DFT results

TaMoN2 in P3m1
functional: SevenNet-l3i5 (machine-learned potential)
volume: 11 Å³/atom

MgBi2O5 in Cmcm, at 9 GPa
functional: DFT (PBEsol)
longest distance from O to its first shell of neighbours: 2.461 Å
change in volume: -7.474 %

Nb2WGe6 in C222
functional: DFT (PBE)
density: 9.224 g/cm³
mean distance to the nearest neighbour: 2.663 Å
lattice constant a: 4.956 Å
lattice constant b: 8.641 Å
lattice constant c: 6.772 Å
mean distance from the Nb site to its 10 nearest neighbours: 2.797 Å

TiS2 in P-3m1
functional: GFN1-xTB (tight binding)
remark: doubtful: it relaxed to a cell whose proportions differ from the given one's by over 8%
density of states within about 0.2 eV of the Fermi level: 0.349 states/eV per atom
mean Fermi velocity: 1.012 10⁵ m/s

A15 Mo3Ga in Pm-3n
functional: DFT (PBEsol)
density of states within about 0.2 eV of the Fermi level: 0.452 states/eV per atom

SrZrPd4Ga4 in P4mm
functional: DFT (PBE)
lattice constant a: 4.184 Å
lattice constant c: 10.80 Å
density: 7.762 g/cm³
mean distance to the nearest neighbour: 2.626 Å
shortest distance from Sr to its first shell of neighbours: 3.223 Å
longest distance from Sr to its first shell of neighbours: 3.527 Å

L12 Ni3Mn in Pm-3m, +0.5% biaxial strain in the (111) plane
functional: MEAM (force field)
energy relative to the unstrained cell: 0.563 meV/atom
mean in-plane stress, positive in tension: 1.579 GPa

alpha-cristobalite SiO2 in P43212
functional: DFT-LDA
static dielectric constant: 4
observed: static permittivity = 3.81 (cristobalite, ceramic, microwave frequency)

ZrWSSe3 in P3m1
functional: GFN1-xTB (tight binding)
volume: 21 Å³/atom

ordered Ge0.25Si0.75O2 in P-4, +0.5% biaxial strain parallel to (001)
functional: PET-MAD-S 1.6 (machine-learned potential)
volume: 15 Å³/atom

Hf4FeP in P4/mcc
functional: DFT (PBE)
volume: 18 Å³/atom

Ti7C3N4 in I4mm, +3% biaxial strain parallel to (001)
functional: PET-OMat-S (machine-learned potential)
energy relative to the unstrained cell: 28.12 meV/atom
mean in-plane stress, positive in tension: 14.32 GPa

Pb2SnTiO6 in Pmm2
functional: DFT-LDA
formation energy: -2.2 eV/atom

Mn2FeTe3 in R-3c
functional: DFT (PBEsol)
remark: doubtful
lattice constant a: 7.105 Å
lattice constant c: 15.63 Å
mean distance to the nearest neighbour: 2.631 Å
shortest distance from Te to its first shell of neighbours: 2.680 Å
longest distance from Te to its first shell of neighbours: 2.739 Å

Fe2Co2PtAu3 in P4mm
functional: EAM (force field)
remark: without LO-TO splitting
highest zone-center phonon: 246 cm-1

CdGeAs4P2 in P-6m2
functional: LAK
density of states within about 0.2 eV of the Fermi level: 0.320 states/eV per atom

In3GaP4 in Amm2, at 6 GPa
functional: DFT (PBE)
hole mass (harmonic mean over directions): 0.169 m_e

Ta2O5 in Cmmm
functional: PBE0@PBE
calculated band gap: 4.6 eV
observed: Ta2O5 (phase not stated): band gap = 4.2 eV (300 K)

ordered CoS0.5Se0.5 in C222, constrained to the Fe2SSe lattice
functional: DFT (PBE)
magnetic moment: 0.0 μB/atom

BaHfPCl in R3m
functional: PET-OMat-S (machine-learned potential)
remark: without LO-TO splitting
highest zone-center phonon: 328 cm-1

Ti2CSi in R-3m
functional: MACE-MPA-0 (machine-learned potential)
volume: 13 Å³/atom

Sn2PbSi in Pmm2, +1.5% biaxial strain in the (001) plane, other dimensions held
functional: LAK
energy relative to the unstrained cell: 4.204 meV/atom
mean in-plane stress, positive in tension: 1.251 GPa

GeBiSbSe4, atomically thin sheet
functional: MS2
ionization potential: 5.7 eV

CuYS2 in I-42d
functional: DFT (PBE)
shear modulus (Hill average): 8.59 GPa
Young's modulus (Hill average): 24.60 GPa
elastic constant C11: 64.54 GPa
elastic constant C12: 52.98 GPa
elastic constant C13: 58.13 GPa